compound; space group; case; theory; remark; result
Ta3B2Si; No. 164; -; GGA-PBE; -; density of states N(E) averaged over approximately E_F ± 0.2 eV 0.380 states/eV per atom
Hg2TeS; No. 123; on the lattice of In2TeS; r²SCAN; doubtful; "density of states N(E) averaged over approximately E_F ± 0.2 eV 0.711 states/eV per atom; average band velocity magnitude at E_F 4.770 10⁵ m/s"